Simulation summary

compound, space group, system, method, result
NaFe2BiO6, R3, no spin, r2SCAN meta-GGA, D(E) averaged from about 0.2 eV below to about 0.2 eV above EF 1.337 states/eV per atom; energy relative to the ferromagnetically initialized state 1277 meV per Fe atom
Zr2Fe2Cu, C2/c, -, r2SCAN meta-GGA, D(E) averaged from about 0.2 eV below to about 0.2 eV above EF 0.953 states/eV per atom
B19 VPt, Pmma, -, r2SCAN meta-GGA, D(E) averaged from about 0.2 eV below to about 0.2 eV above EF 0.968 states/eV per atom; average Fermi velocity 3.252 10⁵ m/s
MnFe3PtCo, Pmm2, -, HSE06 hybrid DFT, D(E) averaged from about 0.2 eV below to about 0.2 eV above EF 0.344 states/eV per atom; spin polarisation of the electronic states near the Fermi level -43.22 %; highest spin moment of any atom 3.646 μ_B
V3Mo4, I4/mmm, +1.5% biaxial strain in the (110) plane, optB88-vdW, D(E) averaged from about 0.2 eV below to about 0.2 eV above EF 0.645 states/eV per atom
Ru4NiAl5, C2/m, +3% uniaxial strain along [010], vdW-DF-cx, D(E) averaged from about 0.2 eV below to about 0.2 eV above EF 0.510 states/eV per atom
Mg2Pd2Ga3, C2/m, on the lattice of Mg2Ni2Ga3, r2SCAN meta-GGA, D(E) averaged from about 0.2 eV below to about 0.2 eV above EF 0.299 states/eV per atom
MoSn2S4Se2, P-3m1, -, vdW-DF-cx, D(E) averaged from about 0.2 eV below to about 0.2 eV above EF 0.300 states/eV per atom
Ni3In, I4/mmm, -, SCAN, D(E) averaged from about 0.2 eV below to about 0.2 eV above EF 1.425 states/eV per atom; average Fermi velocity 1.798 10⁵ m/s
CoPt3, I4/mmm, -, DFT (PBEsol), D(E) averaged from about 0.2 eV below to about 0.2 eV above EF 1.282 states/eV per atom; average Fermi velocity 3.201 10⁵ m/s; spin polarisation of the electronic states near the Fermi level -19.81 %; polycrystalline shear modulus in the Voigt-Reuss-Hill approximation 103.3 GPa; Young's modulus E in the Hill approximation 274.4 GPa; elastic constant C11 361.1 GPa
Ag7In, Fmmm, on the lattice of Ag7Al, r2SCAN meta-GGA, D(E) averaged from about 0.2 eV below to about 0.2 eV above EF 0.264 states/eV per atom
Mg6BiSbN, F-43m, +2% biaxial strain in the (001) plane, DFT (PBEsol), "D(E) averaged from about 0.2 eV below to about 0.2 eV above EF 0.367 states/eV per atom; strain energy 1.583 meV atom⁻¹; average in-plane normal stress (+ tensile, − compressive) 0.695 GPa"
MoSi2-type Ti2Pd, I4/mmm, +1.5% uniaxial strain along [001], DFT-LDA, D(E) averaged from about 0.2 eV below to about 0.2 eV above EF 0.688 states/eV per atom; average Fermi velocity 3.884 10⁵ m/s
MoPt2, Immm, -1% biaxial strain in the (010) plane, DFT (PBEsol), "D(E) averaged from about 0.2 eV below to about 0.2 eV above EF 0.591 states/eV per atom; average Fermi velocity 5.569 10⁵ m/s; strain energy 4.321 meV atom⁻¹; average in-plane normal stress (+ tensile, − compressive) -4.850 GPa"
infinite-layer SrCuO2, P4/mmm, +0.75% uniaxial strain along [001], optB88-vdW, D(E) averaged from about 0.2 eV below to about 0.2 eV above EF 0.173 states/eV per atom; average Fermi velocity 6.938 10⁵ m/s
TaSn2S3Se3, P3m1, -, r2SCAN+rVV10, D(E) averaged from about 0.2 eV below to about 0.2 eV above EF 0.258 states/eV per atom